Crystal; System; Functional; Remark; Result
aqueous cleavage of the Si-N bond of Si(NH2)2F-NHSiH3 (a cluster model of silicon nitride) by acetic acid; 3 added explicit waters, c(etchant) = 1 mol/L, along the associative path; ωB97M-V/C-PCM//B3LYP-D4; "this method missed its lab check; the change with temperature is unreliable; probably overstates the barrier, as another protonated group would leave first; ωB97M-V's Si-N barriers are far below those from measured etch rates"; decadic logarithm of the Eyring–Polanyi rate per bond in s⁻¹ at 80 °C with etchant at 1 mol dm⁻³ 4.8
amorphous HfO₂ surface bearing 6.7 OH groups per nm²; "reaction [C6H6N]* + MoO2Cl2 → Cl* + [C6H6N]MoO2Cl at a full inhibitor layer of aniline (bound by aniline + OH* → C6H6N* + H2O; 4.2 per nm²), 1.19 nm² supercell"; rev-vdW-DF2//r²SCAN+rVV10; "not checked against measurements; an unconfirmed saddle; one patch of a glass that a learned potential made"; "ETS − E(separated reactants) 0.53 eV; activation barrier from the adsorbed state 0.88 eV"
Langmuir–Hinshelwood step NH₃* + O* → NH₂* + OH* on the (0001) surface of Ru precovered with 11.8 O per nm²; surface cell area 1.02 nm²; harmonic transition-state theory on RPBE//rev-vdW-DF2; -; "200 °C forward rate constant per site at unit coverages, log10(k/s⁻¹) -8.3; 300 °C forward rate constant per site at unit coverages, log10(k/s⁻¹) -4.7; 400 °C forward rate constant per site at unit coverages, log10(k/s⁻¹) -2.1; log10 kb (s⁻¹ per site, unit coverages) at 300 °C 4.1"
the reaction SiH2CH2CHCH2* → SiHCH2CHCH2* + H* on Si-terminated IrSi(011) (axes b < a < c); -; RPBE//rev-vdW-DF2; -; activation energy from the adsorbed reactant 0.30 eV
low-density non-crystalline InGaZnO₄ (mass density 4.75 g/cm³); "O atom (bonded to 1 In and 2 Ga; 3.26 Å from the defect) at interstitial H (charge +1; as a hydroxyl; nearest metals Ga at 2.6 Å, In at 2.8 Å, Ga at 2.9 Å, Zn at 3.0 Å and Zn at 3.4 Å)"; r2SCAN meta-GGA; "such values missed their lab check; a learned potential made the glass"; "¹⁷O QCC (C_Q) -5.46 MHz; asymmetry parameter η of the electric field gradient tensor 0.67"
gas-phase reaction ZrCp2Me2 → ZrCpMe2 + Cp; -; a collision-limit estimate on ωB97M-V//PBE0-D3(BJ); not checked against measurements; "log10 of an upper bound on the high-pressure rate constant in s⁻¹ at 200 °C -25.4; log10 of an upper bound on the high-pressure rate constant in s⁻¹ at 300 °C -17.2; log10 of an upper bound on the high-pressure rate constant in s⁻¹ at 400 °C -11.4"
full-Heusler LuNi₂Sn; DFT-r2SCAN optimised crystal structure; r²SCAN with spin–orbit coupling; -; ⟨vF⟩ 4.20 ×10⁵ m/s
one Pd atom on free-standing monolayer h-BN with a single B vacancy, at 6% biaxial tension; adsorption site, 71-atom periodic sheet; HSE06+rVV10 on r²SCAN+rVV10 geometries; -; "HOMO energy relative to the vacuum level on the atom's side -5.90 eV; ε_LUMO relative to E_vac on the atom's side -4.24 eV"
polar orthorhombic (Pca21) HfO2 with N on 1.56% of the anion sites and F on 1.56% of the anion sites; Hf₃₂O₆₂NF supercell, cell shape and volume relaxed to zero stress; DFT (PBEsol); not checked against measurements; "B_VRH 222 GPa; Hill average of the shear modulus, μH 113 GPa"
α-quartz O₂Si; tin at the silicon position next to nitrogen at the oxygen position, charge -1, C1 symmetry, atom: the defect's N, with 1 Si and 1 Sn as neighbours; HSE06 at r²SCAN's lattice; -; largest wavenumber from the one-atom partial Hessian (rest of the lattice frozen) 1025 1/cm
reaction W(N(CH3)2)* + O* → W(CH3NCH2)* + OH* on W(110); -; rev-vdW-DF2; this method puts whole depositions too far uphill; reaction energy with each species adsorbed separately 0.54 eV
MoSi₂ (molybdenum silicide); surface step with line direction [11̄0] on the (110) plane, C11b structure, unreconstructed, one layer high, from the vicinal (1 1 -1) surface with terraces 7.8 Å wide, lowest-energy edge termination in PBEsol at midway chemical potentials, whose least coordinated atom is Si with 5 neighbours, with 1 more Si atom per period than the crystal and its terraces would have; LDA on rescaled PBEsol geometries; such dipoles came out smaller than the few measured ones; dipole moment per step-edge period μ_step (positive for a work function decrease) -0.111 D
gaseous AuMe(NCMe); NCMe: acetonitrile; PBE0-D3(BJ); -; "coordination bond length Au-C, central atom to ligand 2.013 angstrom; coordination bond length Au-N, central atom to ligand 2.035 angstrom; IAO partial charge of the central Au atom 0.31 e; Bader charge of the central Au atom 0.16 e"
reaction Si2H6* → 2 SiH3* on Si-terminated CoSi2(111) precovered with 16.1 Si per nm²; surface cell area 1.12 nm²; RPBE//rev-vdW-DF2; -; "activation barrier for the back reaction starting from separately adsorbed products 2.35 eV; TS energy vs. gas-phase reactant 1.52 eV; change in apparent activation energy relative to the clean surface, both measured from the gas phase 0.34 eV"
dissociative electron attachment to gas-phase C₅F₁₀O producing CF₃CFC(O)CF₃⁻ and CF₃; parent molecule: perfluoro(3-methyl-2-butanone); B2GP-PLYP-D3(BJ)//ωB97X-D3(BJ); not checked against measurements; thermodynamic energy threshold E_thr at 0 K 0.02 eV
NO on unpassivated, bare Rh(111); molecularly adsorbed at 1.01 per nm²; r²SCAN+rVV10; this method missed its lab check; ΔE_ads (negative means binding) -2.69 eV